DFT results

Be12Fe (space group I4/mmm, #139), Cu_Fe, on 1 of 4 sublattice sites; PBEsol; lattice constant a: 7.137 Å; lattice constant c: 4.072 Å; mean distance from the doped site to its 20 nearest neighbours: 2.633 Å; change in volume per atom: 1.077 %
In3N2P (space group Imm2, #44), (100) facet, t_film = 7.4 Å; r²SCAN+D4; theoretical band gap: 0.9 eV
SrNiPb3 (space group I4mm, #107); r²SCAN+rVV10; density of states within about 0.4 eV of the Fermi level: 0.396 states/eV per atom
4H-GeC (space group P63mc); r2SCAN; volume: 12 Å³/atom
WFe2Al (space group P4/mmm, #123), (110) facet, t_film = 4.0 Å; PBEsol; surface energy: 2.6 J/m2
Sr2Zn7In (space group P-4m2, #115); HSE06; density of states within about 0.4 eV of the Fermi level: 0.404 states/eV per atom
TiRuIrSn (space group I-4m2, #119), Bi_Sn, on 1 of 8 sublattice sites; AM05; density of states within about 0.4 eV of the Fermi level: 0.401 states/eV per atom
Ta3AlC2 (space group P6_3/mmc, #194), Hf_Ta (3-fold site), Hf doping level: 4.17%; TM; density of states within about 0.4 eV of the Fermi level: 0.236 states/eV per atom
BaSr2Mg2In2 (space group R-3m, #166); HSE06; theoretical band gap: 0.0 eV
RhSbO4 (space group I4_1md, #109), V_Sb×, 24-site supercell; r2SCAN; theoretical widest gap near the Fermi level: 0.431 eV; theoretical gap between filled and empty levels: 0.000 eV
Ge7SiC4 (space group P3m1, #156), Si_Ge× (site 5 of 7), 36-site supercell; r²SCAN+SOC; density of states within about 0.4 eV of the Fermi level: 0.173 states/eV per atom
LiMnF4 (space group P2_1/c, #14); HSE06; lattice constant a: 5.444 Å; lattice constant b: 4.659 Å; lattice constant c: 5.743 Å; density: 3.429 g/cm³; mean distance to the nearest neighbour: 1.871 Å; β of the conventional cell: 113.5 °